Simulation summary

formula, symmetry, theory, result, observed
FeMoO3, C2/m, r2SCANh, largest atom-resolved magnetic moment 3.62 μB; magnetization 0.00 T, -
CeYPaO6, P3m1, r²SCAN, bulk modulus B0 195 GPa, -
vanadium dioxide, P4_2/m, r2SCAN+U, density 4.65 g/cm3; E_hull (compound itself excluded from the hull) 8 meV/atom, "VO2 (monoclinic, P21/c): density = 4.65 g/cm³ (X-ray density)"
double perovskite Cs2CuSbCl6(111), -, r²SCAN, valence band maximum below the vacuum level 4.4 eV, -
Mn2AlGe2, Cmmm, r²SCAN, total magnetic moment per atom 0.0 Bohr magnetons per atom, -
Co2PdS4, R3m, GGA-PBEsol, total magnetic moment per atom 0.0 Bohr magnetons per atom, -
gamma-silver iodide, -, DD-RSH-CAM with spin-orbit coupling, calculated bandgap 3.3 eV, band gap = 2.8 eV (zincblende)
Hf7ZrC8, Fm-3m, r²SCAN, bulk modulus B0 244 GPa, -
ZrSbAs, Pnnm, r2SCAN+rVV10, enthalpy of formation -0.9 eV per atom, -
Sr3La3Al3Ti2ReO18, P-1, HSE, average volume per atom 11 Å³/atom, -
Fr2SrCaBi2, Pmc2_1, r2SCAN+rVV10, enthalpy of formation -0.8 eV per atom, -
ZnPdScF7, P2_1/c, r²SCAN, total magnetic moment per atom 0.0 Bohr magnetons per atom, -
V4InSn7, Amm2, r²SCAN, largest atom-resolved magnetic moment 2.04 μB; magnetization 0.00 T; absolute DOS spin polarization at EF 0.00 %; magnetic energy difference ΔE = E_other − EFM (lowest-energy other order) -246.1 meV per magnetic atom, -
Zn3O2Se, Pca2_1, r2SCAN+rVV10, total magnetic moment per atom 0.0 Bohr magnetons per atom, -
manganese dioxide, Pbcn, r2SCAN+U+rVV10, enthalpy of formation -1.8 eV per atom, "MnO2 (pyrolusite, P42/mnm): formation enthalpy = -124.2 kcal/mol, or -1.795 eV/atom (298 K)"
SrGa4Bi2Sb2, P-3m1, r2SCAN+rVV10, total magnetic moment per atom 0.0 Bohr magnetons per atom, -